Calculated properties

formula & space group & case & theory & average volume per atom [Å³/atom] \\
\hline
SnTi2WS8 & C2/m & -2% uniaxial deformation along [001] & PET-MAD-S 1.6 (machine-learned potential) & 20.3 \\